First-principles data

| Compound | Case | Theory | Remark | Factor by which the reverse reaction is faster with hydrogen than with deuterium at 125 °C | Factor by which the reverse reaction is faster with hydrogen than with deuterium at 400 °C |
|---|---|---|---|---|---|
| N-Si2Ga dangling bond near the polar GaN/Si3N4 interfaces | 1.5 Å into the amorphous Si3N4 from interface 1, the Ga face, (0001), of GaN against Si3N4, total charge 0, reaction: N• + H2 → N-H + H | r²SCAN + harmonic transition-state theory | one path at one site in one model; the released atom ends up bonded, not free; only H's modes are counted; no tunnelling; not checked against measurements | 6.3 | 3.1 |
| a regular Si-Si bond near the interface of SiO2 on Si0.5Ge0.5(001) strained to Si | 1.6 Å into the Si0.5Ge0.5 from interface 1, total charge 0, reaction: Si-Si + HF → Si-F + H-Si | r²SCAN + harmonic transition-state theory | one path at one site in one model; the products have a lower arrangement; only H's modes are counted; no tunnelling; not checked against measurements | 2.4 | 1.8 |
| an O vacancy near the interface of amorphous Al2O3 on amorphous InGaZn4O7 | 1.4 Å into the amorphous InGaZn4O7 from interface 2, total charge 0, reaction: the O vacancy + H2 → 2 H on its cations | r²SCAN + harmonic transition-state theory | one path at one site in one model; only H's modes are counted; no tunnelling; not checked against measurements | 1.5 | 1.4 |
| near-interface Si dangling bond backed by three C, SiO2 on the polar faces of 4H-SiC, model 3 | 0.6 Å into the 4H-SiC from interface 1, the Si face, (0001), of 4H-SiC against SiO2, total charge 0, reaction: Si• + H2 → Si-H + H | r²SCAN + harmonic transition-state theory | one path at one site in one model; the released atom ends up bonded, not free; only H's modes are counted; no tunnelling; the same calculation in HSE06 missed its lab check | 4.1 | 2.3 |
| normal O site near the interface of an amorphous Al2O3 film on amorphous In3GaZn2O8 | 4.2 Å into the amorphous In3GaZn2O8 from interface 2, total charge +1, reaction: O-H → H on another O, sought towards the channel's middle | r²SCAN + harmonic transition-state theory | one path at one site in one model; the products have a lower arrangement; only H's modes are counted; no tunnelling; not checked against measurements | 3.5 | 2.3 |
| a regular O atom near the interface of amorphous SiO2 on amorphous InGaZnO4 (model 2) | 6.4 Å into the amorphous InGaZnO4 from interface 2, total charge +1, reaction: O-H → H on another O, sought towards the channel's middle | r²SCAN + harmonic transition-state theory | one path at one site in one model; may include a change elsewhere in the stack; the products have a lower arrangement; only H's modes are counted; no tunnelling; not checked against measurements | 3.4 | 2.2 |
| normal O site near the interface of an amorphous Al2O3 film on amorphous InGaZnO4 | 3.2 Å into the amorphous Al2O3 from interface 1, total charge +1, reaction: O-H → H on another O, sought towards the channel's middle | r²SCAN + harmonic transition-state theory | one path at one site in one model; the products have a lower arrangement; only H's modes are counted; no tunnelling; not checked against measurements | 3.8 | 2.4 |
| normal O site near the interface of an amorphous HfO2 film on amorphous In2O3 | 6.5 Å into the amorphous In2O3 from interface 1, total charge +1, reaction: O-H → H on another O, sought towards the channel's middle | r²SCAN + harmonic transition-state theory | one path at one site in one model; may include a change elsewhere in the stack; the products have a lower arrangement; only H's modes are counted; no tunnelling; not checked against measurements | 3.8 | 2.4 |
| a regular O atom near the interface of amorphous HfO2 on amorphous InGa3Zn2O8 | 6.3 Å into the amorphous InGa3Zn2O8 from interface 2, total charge +1, reaction: O-H → H on another O, sought towards the channel's middle | r²SCAN + harmonic transition-state theory | one path at one site in one model; the products have a lower arrangement; only H's modes are counted, with one too many at the saddle; no tunnelling; not checked against measurements | 1.3 | 1.2 |
| dangling bond on an N atom bonded to three Ga, near the Al2O3–GaN(0001) interface | 1.1 Å into the GaN from interface 2, the N face, (000-1), of GaN against Al2O3, total charge +1, reaction: among the atoms of N-H + H on an anion, a step that breaks N-H and O-H and forms N-H, Al-O and O-H | r²SCAN + harmonic transition-state theory | one path at one site in one model; a more direct path may be much lower; only H's modes are counted; no tunnelling; not checked against measurements | 4.5 | 2.6 |
| regular In–O bond near the a-Al2O3/bixbyite In2O3(001) interface | 0.6 Å into the bixbyite In2O3 from interface 2, total charge 0, reaction: In-O + H2O → In-OH + H-O | r²SCAN + harmonic transition-state theory | one path at one site in one model; only H's modes are counted, with one too many at the saddle; no tunnelling; not checked against measurements | 2.7 | 1.7 |
| an O vacancy near the interface of amorphous Al2O3 on amorphous InGa3Zn2O8 | 1.3 Å into the amorphous Al2O3 from interface 2, total charge +2, reaction: H in the O vacancy + H on a nearby anion → the vacancy + H2 | r²SCAN + harmonic transition-state theory | one path at one site in one model; only H's modes are counted, with one too many at the saddle; no tunnelling; not checked against measurements | 1.0 | 1.0 |
| Ga dangling bond (back-bonds to two As and one O) near Al2O3 on In0.5Ga0.5As(001) with a cation-terminated surface | 0.5 Å into the In0.5Ga0.5As from interface 2, the lower cation-terminated (001) face of In0.5Ga0.5As against Al2O3, total charge 0, reaction: Ga-H + HF → Ga-F + H2 | r²SCAN + harmonic transition-state theory | one path at one site in one model; only H's modes are counted, with one too many at the saddle; no tunnelling; not checked against measurements | 1.2 | 1.3 |
| an O vacancy near the interface of orthorhombic Hf0.5Zr0.5O2(100) on amorphous SiO2 | 0.3 Å into the orthorhombic Hf0.5Zr0.5O2 from interface 1, total charge 0, reaction: the O vacancy + H2 → 2 H on its cations | r²SCAN + harmonic transition-state theory | one path at one site in one model; the bonds that change differ from those named; only H's modes are counted; no tunnelling; not checked against measurements | 2.4 | 1.8 |
| Si dangling bond (back-bonded to two Ge and one O) near the HfO2/SiO2/Si0.75Ge0.25(001) interface with Si0.75Ge0.25 strained to Si | 0.4 Å into the Si0.75Ge0.25 from interface 4, the lower (001) face of Si0.75Ge0.25 against SiO2, total charge -1, reaction: Si-H → bare Si + H in a nearby bond | r²SCAN + harmonic transition-state theory | one path at one site in one model; the bonds that change differ from those named; only H's modes are counted; no tunnelling; the same calculation in HSE06 missed its lab check | 2.7 | 1.9 |
| oxygen vacancy (V_O) close to the interface between amorphous HfO2 and amorphous InGaZn4O7 | 0.6 Å into the amorphous InGaZn4O7 from interface 1, total charge 0, reaction: the O vacancy + H2 → 2 H on its cations | r²SCAN + harmonic transition-state theory | one path at one site in one model; the H2 is bound to the site; the products have a lower arrangement; only H's modes are counted, with one too many at the saddle; no tunnelling; not checked against measurements | 1.2 | 1.1 |